Computed values

formula & symmetry & case & lab value & theory & remark & effective mass of electrons [m0] \\
\hline
monoclinic KNaH4N2 & Pm, #6 & - & - & PW91 & - & 0.44 \\
HfSiO4 & R-3m & - & - & DFT (PBEsol) & - & 0.84 \\
tetragonal KMgSb & P4/nmm, #129 & - & - & DFT-LDA & - & 0.27 \\
tetragonal Pb3Zr2O7 & I4/mmm, #139 & - & - & DFT (PBEsol) & - & 0.40 \\
tetragonal B2S2Te & I41md, #109 & pressure: 3 GPa & - & mBJ & doubtful & 1.32 \\
hexagonal SnC & P63mc, #186 & biaxial ε_∥ = +3%, (0001) plane & - & GLLB-SC & - & 0.06 \\
rhombohedral In2GaAlO6 & R3, #146 & - & - & DFT (PBEsol) & - & 0.23 \\
demicheleite-(Br) (BiSBr) & Pnma, #62 & - & - & r2SCAN+D3(BJ) & - & 0.42 \\
monoclinic GaAlB2N4 & Cm, #8 & biaxial ε_∥ = -3%, (100) plane & - & r2SCAN+D3(BJ) & - & 0.61 \\
orthorhombic Ba3Hf2SnO9 & Cmmm, #65 & pressure: 10 GPa & - & MS2 & - & 0.76 \\
demicheleite-(Cl) (BiSCl) & Pnma, #62 & biaxial ε_∥ = -0.5%, (001) plane & - & r2SCAN meta-GGA & - & 0.63 \\
trigonal MgZnO2 & P3m1, #156 & +1% uniaxial strain parallel to [0001] & - & DFT (PBE) & - & 0.26 \\
InSe & - & atomically thin sheet & - & DFT (PBEsol) & - & 0.17 \\
Al3B5N8 & Imm2 & at 3 GPa & - & r2SCAN meta-GGA & - & 0.84 \\
monoclinic YSc3InN5 & Cm, #8 & +3.6% uniaxial strain parallel to [010] & - & DFT (PBE) & - & 0.41 \\
InGaAl2N4 & Cm & -1% biaxial strain in the (001) plane & - & DFT (PBEsol) & - & 0.20 \\
HfTiSiGeO8 & I-4m2 & - & - & mBJ & doubtful & 6.29 \\
SnGeSe4 & - & atomically thin sheet, both in-plane lattice constants changed by +1.2% & - & SCAN & doubtful & 0.37 \\
CdZn4S4Se & R3m & - & - & mBJ & - & 0.27 \\
orthorhombic Ga2AlPAs2 & Imm2, #44 & biaxially strained by +1% in the (001) plane, cell otherwise fixed & - & DFT (PBE) & - & 0.06 \\
Au2SO4 & Fddd & - & - & PBE+D3 & - & 0.79 \\
Ga4TeSe3 & P3m1 & +2.25% shear strain between [1-100] and [0001] & - & DFT-LDA & doubtful: the gap is so narrow that the bands may be inverted & 0.06 \\
Ge4P2BrCl & - & atomically thin sheet, uniaxial ΔL/L_0 = +6% along the in-plane direction orthogonal to a shortest lattice vector & - & DFT (PBEsol) & - & 0.45 \\
rhombohedral In3GaSe2S2 & R3m, #160 & - & - & r2SCAN+D3(BJ) & - & 0.18 \\
triclinic InAl2Sb3 & P1, #1 & +4.5% uniaxial strain parallel to [001] & - & r2SCAN+D3(BJ)-ATM & - & 0.16 \\
tetragonal LaBiAl2O6 & P42/mcm, #132 & biaxial ε_∥ = -1%, (001) plane & - & r2SCAN+D3(BJ) & - & 0.46 \\
orthorhombic Sr2HfTiO6 & Amm2, #38 & - & - & PBE+rVV10L & doubtful & 1.90 \\
cubic Ca2TiMnO6 & Fm-3m, #225 & - & - & r2SCAN meta-GGA & not the ground state & 0.58 \\
tetragonal Ca2ZrTiO6 & P4mm, #99 & - & - & MS2 & - & 0.79 \\
α-Si3N4 & - & biaxial ε_∥ = -0.75%, (0001) plane & Si3N4 (amorphous): electron mass = 0.5 m_e (film, approximate value) & GFN1-xTB (tight binding) & - & 0.92 \\
cubic Ge3N4 & I-43d, #220 & +1.2% uniaxial strain parallel to [110] & - & DFT (PBEsol) & - & 0.21 \\
tetragonal BiSi2TaO8 & I-4m2, #119 & - & - & r2SCAN meta-GGA & - & 1.41 \\